First-principles data

R-3 Ba2BiSbO6(01-12) on I-42m Cu2CdGeTe4(001)
functional: r2SCAN+rVV10 with HSE06 band edges
ΔE_v (Ba2BiSbO6 relative to Cu2CdGeTe4): -0.58 eV
ΔE_c (Ba2BiSbO6 relative to Cu2CdGeTe4): 1.56 eV